DFT results

crystal	space group	system	method	remark	result	experiment
AsPSe2Te	-	2D form, εyy = +6%, other strain components zero, y in-plane and ⊥ shortest lattice vector	LAK	doubtful: the gap is so narrow that the bands may be crossed or inverted	computed min. direct gap 0.391 eV	-
VAu4	I4/m	+2.4% biaxial strain in the (110) plane, other dimensions held	PBE	-	net magnetic moment μ 0.4 μB per atom	unstrained VAu4 (Ni4Mo type, I4/m): saturation moment per atom 0.184 μB
CdHgSe2	P3m1	+4.5% [1-100]/[0001] shear strain	PET-OMAD-S+D3(BJ) (machine-learned potential)	-	E_strained − E_unstrained 1.843 meV/atom; shear stress τ 0.490 GPa	-
TiReSi	P-62m	+3% uniaxial strain along [0001]	PBE	-	volume 15 Å^3/atom	-
orthorhombic LaO4Ta	-	+3% [100]/[010] shear strain	r2SCAN	-	E_strained − E_unstrained 2.203 meV/atom; shear stress τ 1.737 GPa	-
Cl2MoP2W	P-6m2	-	LDA	-	D(E) averaged from about 0.2 eV below to about 0.2 eV above EF 0.854 states/eV per atom	-
CuInPd	P3m1	-	PBE	-	volume 16 Å^3/atom	-
AsMgO6V	Cm	at 4.5 GPa	optB88-vdW	-	CBM effective mass 1.23 m₀	-
NbWSn2Se8	P3m1	at 6 GPa	r2SCAN	-	D(E) averaged from about 0.4 eV below to about 0.4 eV above EF 0.364 states/eV per atom	-
ZrSeTe	-	sheet	PBE	-	enthalpy of formation -1.1 eV per atom	-
Br3Cl3K2Re	R3m	+1.5% [0001]/[1-100] shear strain	PBEsol	-	net magnetic moment μ 0.3 μB per atom	-
MoN2Zr	R-3m	-	PBEsol	-	D(E) averaged from about 0.2 eV below to about 0.2 eV above EF 0.532 states/eV per atom	-
Na2NbO6Ta	R3	+1.5% (0001) biaxial strain	PBE	-	computed energy band gap 4.2 eV	-
InGaNAs	Pm	-0.5% uniaxial strain along [010]	PBEsol	-	lattice constant a 6.081 angstrom; b 3.642 angstrom; length of lattice vector c 6.685 angstrom; density 6.135 g cm⁻³; ⟨dNN⟩ 2.144 angstrom; distance from gallium to the closest atom in its first coordination shell 1.980 angstrom	-
N4Nb3Ta	C2	+0.75% [100]/[001] shear strain	PBE	doubtful: the k-points may have missed a band edge, or a crossing of bands	CBM effective mass 0.49 m₀	-
SnGeSeTe	Pmm2	-	r2SCAN	without LO-TO splitting	maximum zone-center phonon frequency (no LO-TO splitting) 179 1/cm	-